First-principles data

compound	space group	method	energy of mixing ΔE_mix (reference states: GaSb and InSb, both in space group F-43m) [meV/atom]
CuAu-ordered InGaSb2	P-4m2	PBE	14.32